Computed values

Crystal & Space group & System & Theory & Result \\
\hline
LiAl2NbO6 & R3 & - & DFT-PBEsol & low-frequency dielectric constant 15.3 \\
Sn$_{4}$TiS$_{4}$Se$_{6}$ & P3m1 & (0001) biaxial strain, ε = +1.5% & r2SCAN+D3(BJ) & a 3.769 Å; unit-cell edge length c 30.04 Å; density 5.054 g/cm3; average nearest-neighbor distance 2.625 Å; shortest Sn nearest-neighbour distance 2.604 Å; longest center-to-vertex distance in the Sn coordination polyhedron 2.696 Å \\